Computed values

According to PBE, GeSnS2Se2 (space group P3m1) (remark: doubtful: the gap is so narrow that the bands may be crossed or inverted) has a theoretical Eg of 0.10 eV.

At the PET-MAD-S 1.6 (machine-learned potential) level, ordered Zr₀.₅Ti₀.₅O₂ (space group Pmn2₁, #31) (+3% uniaxial strain along [100]) shows an energy difference ΔE with respect to the unstrained lattice of 7.616 meV/atom and a stress along the uniaxial loading direction (positive for tension) of 4.316 GPa.

According to LDA, TiNiCu (space group I4mm) (+1% uniaxial strain along [110]) has a V/N of 12.1 Å3/atom.

According to SevenNet-l3i5 (machine-learned potential), CdSrAsF (space group P4/nmm, #129) (remark: without LO-TO splitting) has a highest optical phonon frequency at Γ of 257 cm⁻¹.